{"formula": "Ir4Ag3", "sg": "I4/mmm", "xc": "DFT-PBEsol", "lowest optical phonon at the zone centre (negative if imaginary) [cm⁻¹]": 40.03}
{"formula": "anatase TiO2", "sg": "I41/amd", "case": "-1% biaxial strain in the (001) plane", "xc": "DFT-PBEsol", "lowest optical phonon at the zone centre (negative if imaginary) [cm⁻¹]": 154.7, "mean electronic relative permittivity": 6.672, "long-wavelength refractive index (mean over directions)": 2.583, "birefringence (extraordinary less ordinary index)": -0.121, "experiment": "unstrained TiO2 (anatase, I41/amd): electronic permittivity = 6.25 (at 600 nm), refractive index = 2.55 (powder), size of the birefringence = 0.073 (at 589 nm)"}
{"formula": "CaRuPtSi2", "sg": "I-4m2, #119", "xc": "SevenNet-l3i5 (machine-learned potential)", "lowest optical phonon at the zone centre (negative if imaginary) [cm⁻¹]": 124.2}
{"formula": "Pt2Ni3AgAl6", "sg": "Amm2, #38", "xc": "PET-OMat-S (machine-learned potential)", "lowest optical phonon at the zone centre (negative if imaginary) [cm⁻¹]": 54.57}
{"formula": "V8Nb", "sg": "I4/mmm, #139", "xc": "MACE-MPA-0 (machine-learned potential)", "lowest optical phonon at the zone centre (negative if imaginary) [cm⁻¹]": 123.1}
{"formula": "TiPt7", "sg": "P-6m2, #187", "xc": "DFT-PBEsol", "lowest optical phonon at the zone centre (negative if imaginary) [cm⁻¹]": 46.15}
{"formula": "Pb4SbAsBr2", "sg": "I-4m2, #119", "xc": "PET-OMat-S (machine-learned potential)", "lowest optical phonon at the zone centre (negative if imaginary) [cm⁻¹]": -34.77}
{"formula": "Nb6Pt7", "sg": "R-3m, #166", "xc": "DFT-PBEsol", "lowest optical phonon at the zone centre (negative if imaginary) [cm⁻¹]": 27.88}
{"formula": "HfV2N", "sg": "P4/nmm, #129", "xc": "DFT-HSE06", "lowest optical phonon at the zone centre (negative if imaginary) [cm⁻¹]": -126.9}
{"formula": "Cd5Zn2Se2Te5", "sg": "R3m, #160", "xc": "Stillinger-Weber (force field)", "lowest optical phonon at the zone centre (negative if imaginary) [cm⁻¹]": 23.77}
{"formula": "YFeC2", "sg": "P4/nmm, #129", "xc": "PET-OMat-S (machine-learned potential)", "lowest optical phonon at the zone centre (negative if imaginary) [cm⁻¹]": 114.2}
{"formula": "HfCr6P4", "sg": "P-6m2, #187", "xc": "MACE-MPA-0 (machine-learned potential)", "lowest optical phonon at the zone centre (negative if imaginary) [cm⁻¹]": 78.96}
{"formula": "C10H16N2O3S4", "sg": "C2/c, #15", "xc": "rVV10", "lowest optical phonon at the zone centre (negative if imaginary) [cm⁻¹]": 33.18}
{"formula": "silver indium disulfide (AgInS2)", "sg": "P3m1, #156", "xc": "PET-OMAD-S (machine-learned potential)", "lowest optical phonon at the zone centre (negative if imaginary) [cm⁻¹]": 26.37}
{"formula": "Gd6Cu2ZnAg3", "sg": "I4mm", "xc": "SevenNet-l3i5 (machine-learned potential)", "lowest optical phonon at the zone centre (negative if imaginary) [cm⁻¹]": 36.33}
{"formula": "C4H9Cl2F3O3PTeSb", "sg": "P21/c, #14", "xc": "r2SCAN+D3(BJ)", "lowest optical phonon at the zone centre (negative if imaginary) [cm⁻¹]": 31.45}
{"formula": "TiV5Mo2", "sg": "I4/mmm, #139", "xc": "MACE-MPA-0 (machine-learned potential)", "lowest optical phonon at the zone centre (negative if imaginary) [cm⁻¹]": 163.8}
{"formula": "VNi", "sg": "P4/mmm, #123", "xc": "DFT-PBEsol", "lowest optical phonon at the zone centre (negative if imaginary) [cm⁻¹]": 207.2}
{"formula": "Al6VCrMn8", "sg": "I4/mmm, #139", "xc": "DFT-r2SCAN", "remark": "doubtful", "lowest optical phonon at the zone centre (negative if imaginary) [cm⁻¹]": 93.58}
{"formula": "Ga2AlBN4", "sg": "P-6m2, #187", "xc": "SevenNet-0 (machine-learned potential)", "remark": "doubtful: it relaxed to a cell whose proportions differ from the given one's by over 8%", "lowest optical phonon at the zone centre (negative if imaginary) [cm⁻¹]": -394.3}
{"formula": "PdHgIn4", "sg": "P4/mmm, #123", "xc": "PET-OMat-S (machine-learned potential)", "lowest optical phonon at the zone centre (negative if imaginary) [cm⁻¹]": 42.81}
{"formula": "TiTaAl6", "sg": "C2/m, #12", "xc": "PET-OMat-S (machine-learned potential)", "lowest optical phonon at the zone centre (negative if imaginary) [cm⁻¹]": 144.6}
{"formula": "C4H10Se", "sg": "P21, #4", "case": "at 1 GPa", "xc": "rVV10", "lowest optical phonon at the zone centre (negative if imaginary) [cm⁻¹]": 40.65}
{"formula": "SnAg2SbBi2", "sg": "Cm, #8", "xc": "DFT-HSE06", "lowest optical phonon at the zone centre (negative if imaginary) [cm⁻¹]": 27.50}
{"formula": "carbon diselenide (CSe2)", "sg": "P42/mnm, #136", "case": "at 2 GPa", "xc": "rev-vdW-DF2", "remark": "doubtful: the result may have an error that comes from the set-up or the analysis", "lowest optical phonon at the zone centre (negative if imaginary) [cm⁻¹]": -96.98}
{"formula": "Cd4SSe2Te", "sg": "I-42m, #121", "xc": "DFT-r2SCAN", "lowest optical phonon at the zone centre (negative if imaginary) [cm⁻¹]": 41.45}
{"formula": "RbNCO", "sg": "R3m, #160", "xc": "DFT-HSE06", "lowest optical phonon at the zone centre (negative if imaginary) [cm⁻¹]": 97.53}
{"formula": "ZrPt6Cu", "sg": "P4/mmm, #123", "xc": "EAM (force field)", "lowest optical phonon at the zone centre (negative if imaginary) [cm⁻¹]": 64.54}
{"formula": "Fe4Ni", "sg": "I4/m, #87", "xc": "EAM (force field)", "lowest optical phonon at the zone centre (negative if imaginary) [cm⁻¹]": 178.8}
{"formula": "Rb2Ga2As2O", "sg": "C2/m, #12", "xc": "MACE-MPA-0 (machine-learned potential)", "lowest optical phonon at the zone centre (negative if imaginary) [cm⁻¹]": 54.47}
{"formula": "Au2CdSiS4", "sg": "Pmn21, #31", "xc": "PET-OMat-S (machine-learned potential)", "lowest optical phonon at the zone centre (negative if imaginary) [cm⁻¹]": 26.77}
{"formula": "Pd4NiCuSn2", "sg": "Pmmm, #47", "case": "[010], [001] shear strain component = +1.5%", "xc": "MACE-MPA-0 (machine-learned potential)", "lowest optical phonon at the zone centre (negative if imaginary) [cm⁻¹]": 75.68}